Computed values

When Al on Hf's site in HfO2 in Pca21 (net spin 2 μB at charge +1 and 1 μB at charge 0) is calculated with hybrid DFT (HSE06) (remark: the same atoms are lower as another defect; from an extrapolated curve; such barriers missed their lab check, and real ones can be far lower), the Eb (Marcus), hole capture, q = 0 is 0.10 eV.
When Al on Ga's site next to a vacancy of Ga in InGaZnO4 in P2/m (with its cations ordered, net spin 0 μB at charge -1 and 1 μB at charge -2, in a metastable form at charge -1) is calculated with DFT (r2SCAN) (remark: one charge is never the lowest (negative U); a lower electronic state was found; other motions may carry the capture; less sure for a partly filled level; such barriers missed their lab check, and real ones can be far lower), the ΔEb for e⁻ capture (Marcus), initial charge state -1 is 0.63 eV.
We ran HISS on vanadium (V, which isn't a vacancy) on Hf's site in HfSiO4 in I41/amd (net spin 2 μB at charge -1 and 3 μB at charge -2) (remark: such barriers missed their lab check, and real ones can be far lower) and found that its ΔEb for e⁻ capture (Marcus), initial charge state -1 is 0.30 eV.
We ran DD-r2SCAN on B on Mg's site in MgO in Fm-3m (net spin 1 μB at charge 0 and 0 μB at charge -1) (remark: a lower electronic state was found; other motions may carry the capture; one vibration describes it poorly; such barriers missed their lab check, and real ones can be far lower) and found that its Eb (Marcus), hole capture, q = -1 is 2.32 eV.